When tetragonal Mo2PtTi3 (space group P4/mmm) is calculated with rev-vdW-DF2, the density of states within about 0.2 eV of the Fermi level is 1.011 states/eV per atom. We ran AM05 on GeSi6C (space group P3m1) (on the lattice of SnSi6C) and found that its density of states within about 0.2 eV of the Fermi level is 0.085 states/eV per atom. When PdCu2 (space group C2/m) (at 2 GPa) is calculated with r2SCAN, the density of states within about 0.2 eV of the Fermi level is 0.308 states/eV per atom. When rhombohedral AgCa2Pt3 (space group R-3m) (with the lattice vectors of Ca2Pt3Cu) is calculated with r2SCAN, the density of states within about 0.2 eV of the Fermi level is 0.512 states/eV per atom, the Drude plasma energy (mean over directions) is 4.585 eV, the Drude plasma energy (in the basal plane) is 4.796 eV, the Drude plasma energy (along c) is 4.130 eV, the resistivity times mean free path, ρλ (mean over directions) is 13.58 10⁻¹⁶ Ω m² and the resistivity times mean free path, ρλ (in the basal plane) is 12.57 10⁻¹⁶ Ω m². When cubic AgSnTi (space group F-43m) is calculated with HSE06 (remark: not the ground state), the density of states within about 0.2 eV of the Fermi level is 0.893 states/eV per atom, the spin polarisation near the Fermi level is 92.50 %, the elastic constant C11 is -12.61 GPa, the elastic constant C12 is 145.1 GPa, the elastic constant C44 is 48.42 GPa and the largest spin moment on one atom is 0.970 μB. We ran optB88-vdW on D022 Pt3V (under uniaxial strain of +1.5% in the [110] direction, other dimensions fixed) and found that its density of states within about 0.2 eV of the Fermi level is 0.953 states/eV per atom, its mean Fermi velocity is 3.020 10⁵ m/s, its spin polarisation near the Fermi level is 32.13 % and its largest spin moment on one atom is 0.687 μB. Measurements on unstrained Pt3V (phase not stated) find an ordered moment of 1 μB (for V, 1.7 K, atomically ordered). When cubic Hf3NTa (space group Pm-3m) is calculated with SG4, the density of states within about 0.2 eV of the Fermi level is 0.561 states/eV per atom. When tetragonal Al4Co2Fe (space group I4/mmm) is calculated with PBEsol+SOC, the density of states within about 0.2 eV of the Fermi level is 0.445 states/eV per atom, the largest spin moment on one atom is 0.106 μB and the largest orbital moment on one atom, in size is 0.003 μB. We ran PBEsol on FeB-type HfSi (space group Pnma) and found that its density of states within about 0.2 eV of the Fermi level is 0.221 states/eV per atom. We ran r2SCAN on trigonal PdRh (space group P-3m1) and found that its density of states within about 0.2 eV of the Fermi level is 1.850 states/eV per atom, its mean Fermi velocity is 2.682 10⁵ m/s, its Drude plasma energy (mean over directions) is 6.214 eV, its Drude plasma energy (in the basal plane) is 6.377 eV, its Drude plasma energy (along c) is 5.876 eV and its resistivity times mean free path, ρλ (mean over directions) is 5.576 10⁻¹⁶ Ω m². When CsCl-type RuV is calculated with WC, the density of states within about 0.2 eV of the Fermi level is 1.664 states/eV per atom and the mean Fermi velocity is 3.012 10⁵ m/s. We ran PBEsol on hexagonal BaGaSi (space group P-6m2) and found that its density of states within about 0.2 eV of the Fermi level is 0.496 states/eV per atom, its mean Fermi velocity is 4.641 10⁵ m/s, its Drude plasma energy (mean over directions) is 3.552 eV, its Drude plasma energy (in the basal plane) is 4.026 eV, its Drude plasma energy (along c) is 2.332 eV and its resistivity times mean free path, ρλ (mean over directions) is 20.80 10⁻¹⁶ Ω m².